| Crystal | Space group | System | Functional | Remark | Result |
|---|---|---|---|---|---|
| Pd2AuIn2 | P4/mbm | (100) surface, 7.4 Å thick film | r2SCAN meta-GGA | - | work function 4.42 eV |
| anti-bixbyite Mg3N2 | - | Br substituting for N (site 2 of 2), substituted fraction x = 1/16 | DFT (PBEsol) | doubtful | net spin moment of the cell 0.445 μB; largest spin moment on one atom 0.005 μB |
| La5Ir2Sn | Fmmm | Bi substituting for Sn, substituted fraction x = 1/4 | HSE06 hybrid DFT | - | density of states within about 0.4 eV of the Fermi level 0.776 states/eV per atom |
| Ti2GaN | P63/mmc | Fe substituting for Ga, 1 in 8 | N12 | - | density of states within about 0.4 eV of the Fermi level 0.497 states/eV per atom; spin polarisation near the Fermi level -3.42 %; largest spin moment on one atom 1.900 μB |
| Ga5AlSb6 | Pmm2 | Sn substituting for Ga (site 2 of 3), 1 in 10 | PET-OMat-S (machine-learned potential) | - | substitution energy 0.63 eV |
| BaAl4O7 | P63/m | - | HISS | - | bulk modulus 176 GPa |
| tetragonal SrCuO2 | - | Fe substituting for Cu, substituted fraction x = 1/8 | r2SCAN meta-GGA | - | lattice constant a 3.916 Å; lattice constant c 3.447 Å; mean distance from the doped site to its 4 nearest neighbours 1.887 Å; change in volume per atom 0.440 % |
| double perovskite La2MnNiO6 | P21/c | - | SevenNet-0 (machine-learned potential) | - | volume 12.0 Å³/atom |
| Pd4Ag | Immm | (001) surface, 6.9 Å thick film | r2SCAN meta-GGA | - | density of states within about 0.2 eV of the Fermi level 1.689 states/eV per atom |
| HfZrNb2Si2 | I4mm | - | r2SCAN meta-GGA | - | lattice constant a 3.820 Å; lattice constant c 14.73 Å |
| MgCoZn12 | C2/m | - | SevenNet-l3i5 (machine-learned potential) | - | formation energy -0.08 eV/atom |
| CaIn2TiO6 | R3 | neutral Ca self-interstitial, 40-atom cell, chemical potentials of the pure elements | HSE06 hybrid DFT | doubtful: it includes the strain energy of another functional's geometry | formation energy 1.30 eV |